Computed values

r2SCAN+rVV10 run on triclinic C₄H₅ON₂Br (P-1) finished: elastic stiffness C11 = 29.0 GPa, elastic stiffness C12 = 9.2 GPa, elastic stiffness C13 = 12.0 GPa, elastic stiffness C22 = 27.1 GPa, elastic stiffness C23 = 4.0 GPa, elastic stiffness C33 = 16.6 GPa
r2SCAN+rVV10 run on monoclinic C₂H₁₂GaN₂O₁₁P₃ (Cc) finished: elastic stiffness C44 = 18.9 GPa, elastic stiffness C55 = 29.5 GPa, elastic stiffness C66 = 13.6 GPa, elastic stiffness C15 = -23.1 GPa, elastic stiffness C25 = -4.9 GPa, elastic stiffness C35 = -19.6 GPa
DFT-r2SCAN run on monoclinic Y₂CoZn₃ (Cm) finished: elastic stiffness C44 = 31.6 GPa, elastic stiffness C55 = 32.2 GPa, elastic stiffness C66 = 33.6 GPa, elastic stiffness C15 = -1.5 GPa, elastic stiffness C25 = 11.3 GPa, elastic stiffness C35 = 0.4 GPa
DFT-r2SCAN run on Hf2ZrZnN (Cmcm) finished: elastic stiffness C11 = 295 GPa, elastic stiffness C12 = 107 GPa, elastic stiffness C13 = 89.5 GPa, elastic stiffness C22 = 247 GPa, elastic stiffness C23 = 87.3 GPa, elastic stiffness C33 = 292 GPa
DFT-r2SCAN run on CaLaAu3 (Cmcm) finished: elastic stiffness C44 = 13.7 GPa, elastic stiffness C55 = 27.6 GPa, elastic stiffness C66 = 8.9 GPa
r2SCAN+rVV10 run on monoclinic Na₂Mg₂(C₂O₄)₃·2H₂O (P2₁/c) finished: elastic stiffness C11 = 121 GPa, elastic stiffness C12 = 34.7 GPa, elastic stiffness C13 = 15.7 GPa, elastic stiffness C22 = 70.4 GPa, elastic stiffness C23 = 23.4 GPa, elastic stiffness C33 = 30.9 GPa
r2SCAN+rVV10 run on monoclinic Cs₃Bi₂ (C2/c) finished: elastic stiffness C46 = -0.8 GPa
DFT-r2SCAN run on monoclinic Sc₄N₃F₂ (C2/m) finished: elastic stiffness C44 = 62.7 GPa, elastic stiffness C55 = 49.5 GPa, elastic stiffness C66 = 111 GPa, elastic stiffness C15 = -11.7 GPa, elastic stiffness C25 = -2.4 GPa, elastic stiffness C35 = -16.8 GPa
DFT-r2SCAN run on orthorhombic SrZnOTe (Pnma) finished: elastic stiffness C11 = 143 GPa, elastic stiffness C12 = 20.2 GPa, elastic stiffness C13 = 27.6 GPa, elastic stiffness C22 = 95.0 GPa, elastic stiffness C23 = 44.6 GPa, elastic stiffness C33 = 59.8 GPa
DFT-r2SCAN run on hexagonal ScRuP (P-62m) finished: elastic stiffness C11 = 340 GPa, elastic stiffness C12 = 107 GPa, elastic stiffness C13 = 118 GPa, elastic stiffness C33 = 311 GPa, elastic stiffness C44 = 108 GPa
DFT-r2SCAN run on hexagonal UPdSn (P6₃/mmc) finished: elastic stiffness C11 = 198 GPa, elastic stiffness C12 = 92.4 GPa, elastic stiffness C13 = 69.8 GPa, elastic stiffness C33 = 151 GPa, elastic stiffness C44 = 55.7 GPa
DFT-r2SCAN run on rhombohedral LaMg₆Ag (R-3m) finished: elastic stiffness C11 = 80.6 GPa, elastic stiffness C12 = 23.9 GPa, elastic stiffness C13 = 25.6 GPa, elastic stiffness C33 = 58.5 GPa, elastic stiffness C44 = 17.2 GPa, elastic stiffness C14 = -9.5 GPa